Computed values

- CTi in Fm-3m, #225, one N atom captured by the Ti monovacancy, 5 Ti neighboring N, with off-lattice displacement of host C: r2SCAN nearest N–Ti separation 2.04 Å, off-center displacement of N from the vacancy at the nearest ideal C site 0.17 Å, distance from N to the nearest Ti vacancy 2.3 Å